Calculated properties

InAl4PAs4 (Imm2), neutral H interstitial, 50-atom cell
functional: LDA
calculated widest gap near the Fermi level: 1.260 eV
calculated gap between filled and empty levels: 0.000 eV

CoTa (#63), (110) slab, film 4.2 angstroms in thickness
functional: PBEsol
density of states within about 0.2 eV of the Fermi level: 1.022 states/eV per atom

Co5Ni5Y2 (#47), platinum incorporated on the cobalt sublattice (next to 3 Co and 5 Ni), on 1 of 10 sublattice sites
functional: HSE03
remark: doubtful: the cells may be in different spin or electronic states, so their differences needn't come from the stated change
density of states within about 0.4 eV of the Fermi level: 0.385 states/eV per atom
spin polarisation near the Fermi level: -27.73 %
net spin moment of the cell: 21 μB
largest spin moment on one atom: 2.177 μB

Ag2Cu3IrNi6 (#71)
functional: r²SCAN
remark: doubtful
energy of mixing from IrNi6Cu5 and IrNi6Ag5 in the Immm structure: 55.43 meV/atom

AlAu (#62), (100) slab, film 15.5 angstroms in thickness
functional: PBEsol
work function: 4.37 eV

GaSb3Te4Y8 (#166)
functional: PBEsol
density of states within about 0.4 eV of the Fermi level: 0.321 states/eV per atom

In5Pt (#140), (110) slab, film 3.5 angstroms in thickness
functional: HSE06
density of states within about 0.2 eV of the Fermi level: 0.490 states/eV per atom

Cu3O4Sr (#223), neutral missing oxygen atom, 32-atom supercell, elemental reference states
functional: PBEsol
formation energy: 1.91 eV